## the reaction MoO2(acac)2* → MoO2(acac)* + acac* on Mo(111), acac: acetylacetonate
RPBE//rev-vdW-DF2 results
remark: this method puts whole depositions too far uphill
reaction energy (each species adsorbed separately): -1.12 eV